First-principles data

| formula | symmetry | system | theory | result |
|---|---|---|---|---|
| BaCaVO4 | I4mm | (100) biaxial strain, ε_∥ = +3%, ε_⊥ = 0 | PBEsol | mean distance to the nearest neighbour 2.103 Å; shortest distance from Ca to its first shell of neighbours 2.455 Å; longest distance from Ca to its first shell of neighbours 2.970 Å |
| WMoO4 | P2/c | lattice fixed to that of WTiO4 | PBE | mean distance to the nearest neighbour 1.981 Å; mean distance from the Mo site to its 6 nearest neighbours 2.026 Å |